First-principles data

At the HSE06 level, r-BS [R-3m] (remark: doubtful: it includes the strain energy of another functional's geometry) shows a ΔE_f of -0.5 eV per atom. At the r2SCAN level, tetragonal Cr₂Ga intermetallic [I4/mcm] (remark: doubtful: it relaxed to a cell whose proportions differ from the given one's by over 8%) shows a ΔE_f of 0.4 eV per atom. At the HSE06 level, monoclinic ordered MgTe₀.₃₇₅Se₀.₆₂₅ [Cm] (remark: doubtful: it includes the strain energy of another functional's geometry) shows a ΔE_f of -1.2 eV per atom. At the MACE-MPA-0 (machine-learned potential) level, 1T-NbSe2 [P-3m1] (remark: doubtful: it includes the strain energy of another functional's geometry) shows a ΔE_f of -0.8 eV per atom. At the WC level, HfRu2TiN2 [Pm] (remark: doubtful: it includes the strain energy of another functional's geometry) shows a ΔE_f of -0.6 eV per atom. At the HSE06 level, rhombohedral Sr₃Bi₂O₈ (strontium bismuth oxide) [R3̄m] shows a ΔE_f of -1.7 eV per atom. According to r2SCAN, orthorhombic Ag₂HgGeSe₂Te₂ [Ama2] has a ΔE_f of -0.1 eV per atom. According to WC, tetragonal Cu₉Zn₂Ge (copper zinc germanide) [P4/mmm] has a ΔE_f of -0.1 eV per atom. According to LDA, monoclinic C₂H₆S₆ [P2₁/c] (remark: doubtful: it includes the strain energy of another functional's geometry) has a ΔE_f of 0.0 eV per atom. According to optB88-vdW, In2GaP2As [Cm] (remark: doubtful: it includes the strain energy of another functional's geometry) has a ΔE_f of -0.3 eV per atom. According to PET-OMat-S (machine-learned potential), orthorhombic Ru₅RhCo₁₀ intermetallic [C222] has a ΔE_f of 0.1 eV per atom. According to HSE06, tetragonal ordered Ca₂Cu₄Sn₀.₅Ge₀.₅As₃ [I4̄2m] has a ΔE_f of -0.6 eV per atom.